Computed values

Calculations on LaNiAl2 (Pnma) with r²SCAN yield a volume per atom of 19.3 Å3/atom.